DFT results

| crystal | space group | system | functional | density of states within about 0.2 eV of the Fermi level [states/eV per atom] | energy relative to the unstrained cell [meV/atom] | uniaxial stress, positive in tension [GPa] |
|---|---|---|---|---|---|---|
| Au$_2$In$_2$Sb | #164 | uniaxial [11$\bar{2}$0] strain of -4.5%, laterally clamped | PBEsol | 0.367 | 12.29 | -4.029 |